Calculated properties

Within GGA-PBEsol, a 2D In2S3 monolayer of the α-In2Se3 structure type (relaxed from a polar start, fourfold metal below and sixfold above) (remark: not checked against measurements; another form is lower than the polar one) is found to have a valence band maximum relative to the vacuum above of -7.025 eV and a conduction band minimum relative to the vacuum above of -5.846 eV.
Within RPBE ΔSCF on r2SCAN+rVV10 geometries, a C atom (bonded to 3 H and N) of intact adsorbed HNEtMe on bare NiSi(010), in the setting Pnma, whose b is the shortest axis (coverage 0.89 per nm²) (remark: not checked against measurements; the thin slab distorts; the surface is metastable, as it has a lower form) is found to have a core-level C 1s binding-energy shift (relative to C bonded to 3 H and N in gaseous HNEtMe, after adding the adsorbate-free surface's work function) of -0.32 eV.